{"compound": "O(2×1)/Mo(110) with threefold-hollow adsorption at θ_O = 0.5", "system": "surface Mo atom (bonded to 2 O and 10 Mo, and to C of the adsorbate; 1.1 Å below the adsorbate-free surface's top heavy atom) beside reacted ZnEt2 (split into C2H5Zn (on Mo) and C2H5 (on Mo)), adsorbate coverage of 0.89 per nm²", "method": "r²SCAN ΔSCF on r²SCAN+rVV10 geometries", "remark": "its lab check passed, but had no case like this; other products may be lower", "Mo 3d5/2 XPS peak position on a Fermi-referenced binding-energy scale calibrated with one measured line [eV]": 228.37, "Mo 3d5/2 BE shift from the substrate signal [eV]": 0.47, "initial-state component of the Mo 3d5/2 binding energy shift with respect to the substrate line [eV]": 0.54, "final-state relaxation term in BE(Mo 3d5/2) − BE(substrate Mo 3d5/2) [eV]": -0.07}